First-principles data

r2SCAN+rVV10 gives zinc blende AlN with Zn on 12.5% of the cation sites and W on 4.17% of the cation sites (stress-free, one quasi-random Al40Zn6W2N48 cell) a mean q_B(Al) of 2.49 e, a mean q_B(Zn) of 1.07 e, a mean q_B(W) of 2.48 e and a mean q_B(N) of -2.31 e.